Computed values

We ran DFT-PBE on orthorhombic AgAuF7 (Imma) and found that its density is 4.37 g cm⁻³, its decomposition energy (negative if stable) is 5 meV per atom and its energy of cohesion is 2.53 eV/atom.

We ran DFT (r2SCAN) on CsPb2F6 (Fm-3m) and found that its bulk elastic modulus is 54 GPa.

When Na3NiH5 (P4/nmm) is calculated with DFT (r2SCAN), the formation energy per atom is -0.24 eV/atom.

We ran DFT (r2SCAN) on MgIn2S4 (P3m1) and found that its formation energy per atom is -0.96 eV/atom.

When trigonal PbO2 (P-3m1) is calculated with HSE06+D3, the net spin moment is 0.00 μB per atom.

We ran DFT (r2SCAN) on tetragonal Li3MnSb2 (P42/nmc) and found that its cell volume per atom is 20.9 Å3/atom.

We ran DFT (r2SCAN) on tetragonal Mo5Ge3 (I4/mcm) and found that its net spin moment is 0.00 μB per atom.

When rhombohedral Ta2CCl2 (R-3m) is calculated with r2SCAN+rVV10, the net spin moment is 0.00 μB per atom.

When Eu2IF3 (P-3m1) is calculated with DFT (r2SCAN), the maximum local magnetic moment is 6.76 Bohr magnetons, the spontaneous magnetization is 1.37 T and the min(E_non-FM) − EFM is 1 meV per magnetic atom.

We ran hybrid DFT (HSE06) on tetragonal Ba2BiO3I (P4/nmm) and found that its computed smallest direct gap is 1.86 eV.

When orthorhombic SiS (Pnma) is calculated with rev-vdW-DF2, the formation energy per atom is -0.29 eV/atom.

When PdSeS (P21/c) is calculated with vdW-DF3-opt2, the computed minimum vertical gap of the isolated monolayer minus its band gap is 0.18 eV, the ionisation energy of a free-standing layer is 5.71 eV, the vacuum-level shift from one side of a freestanding layer to the other is 0.00 eV, the computed Eg(monolayer) − Eg(bulk) is 0.86 eV and the net magnetic moment per unit area of a freestanding monolayer is 0 μB per nm².

When monoclinic V3Mo2O13 (C2/m) is calculated with r2SCAN+U, the net spin moment is 0.00 μB per atom.

We ran hybrid DFT (HSE06) on AgAuCl2 (C2/m) and found that its computed band gap Eg is 3.30 eV.

We ran r2SCAN+rVV10 on BaLa2S6 (Pmn21) and found that its formation energy per atom is -1.99 eV/atom.

We ran DFT (r2SCAN) on Er7Ru2Po2 (Imm2) (element: F) and found that its abs(ΔV) per F atom added is 3.3 Å³.

We ran DFT-PBEsol on V3AuN (Pm-3m) and found that its cell volume per atom is 12.1 Å3/atom.

When FeCo2P (I-4) is calculated with DFT-PBE, the cell volume per atom is 10.9 Å3/atom.

We ran r2SCAN+U on Cs3NiO2(O2) (P-1) (remark: the magnetic order is undecided) and found that its maximum local magnetic moment is 0.74 Bohr magnetons, its spontaneous magnetization is 0.06 T, its magnitude of the spin polarisation of the Fermi-level density of states is 100 % and its min(E_non-FM) − EFM is 3 meV per magnetic atom.

When monoclinic NaMnF4 (P21/c) is calculated with DFT-PBE, the formation energy per atom is -2.60 eV/atom.

When orthorhombic PbLuO2Br (Cmcm) is calculated with DFT (r2SCAN), the electronic dielectric permittivity εel (r2SCAN meta-GGA) is 4.96.

We ran DFT (r2SCAN) on rhombohedral EuYbPCl (R3m) (remark: the magnetic order is undecided) and found that its maximum local magnetic moment is 6.81 Bohr magnetons, its spontaneous magnetization is 0.81 T, its magnitude of the spin polarisation of the Fermi-level density of states is 85 % and its min(E_non-FM) − EFM is 2 meV per magnetic atom.

We ran DFT (r2SCAN) on orthorhombic Li5CrCl8 (Cmmm) and found that its density is 2.32 g cm⁻³, its decomposition energy (negative if stable) is -3 meV per atom and its energy of cohesion is 3.47 eV/atom.

When Mn2Hf3O8 (C2/m) is calculated with DFT-PBE, the maximum local magnetic moment is 3.87 Bohr magnetons and the spontaneous magnetization is 0.00 T.

We ran DFT (r2SCAN) on Cs3Cu4O8 (P-1) and found that its maximum local magnetic moment is 0.09 Bohr magnetons, its spontaneous magnetization is 0.04 T, its magnitude of the spin polarisation of the Fermi-level density of states is 100 % and its min(E_non-FM) − EFM is 13 meV per magnetic atom.

We ran r2SCAN+rVV10 on Ba3Bi4Te6F6 (R-3m) and found that its net spin moment is 0.00 μB per atom.

We ran r2SCAN+rVV10 on Li(NH3)Cl (P21) and found that its computed minimum vertical gap of the isolated monolayer minus its band gap is 0.00 eV, its vacuum-level shift from one side of a freestanding layer to the other is 0.00 eV, its computed Eg(monolayer) − Eg(bulk) is -0.22 eV, its net magnetic moment per unit area of a freestanding monolayer is 0 μB per nm² and its E_exf per unit area is 19.0 meV/Å².

When Fe3GeH (Pm-3m) is calculated with DFT (r2SCAN), the formation energy per atom is 0.00 eV/atom.

When rhombohedral MgSiO3 (R-3c) is calculated with DFT-PBE, the net spin moment is 0.00 μB per atom.

When CaBe2Ge2-type ThCo2P2 is calculated with DFT (r2SCAN), the cell volume per atom is 14.7 Å3/atom.

We ran r2SCAN+rVV10 on triclinic PbTa(BF4)F6 (P1) and found that its decomposition energy (negative if stable) is 40 meV per atom.

When monoclinic MnPa2O6 (C2/c) is calculated with DFT (r2SCAN) (remark: the magnetic order is undecided), the net spin moment is 0.00 μB per atom.